DFT results

With r²SCAN, we obtain for hexagonal moly disilicide (MoSi2) (P6222) (C40 structure, (0001)[-12-10] shear, all other stress components relaxed) (remark: treated as a metal, though r2SCAN gives it a small gap) a ρv² of the slowest elastic wave under 19.8% shear strain of 58.0 GPa.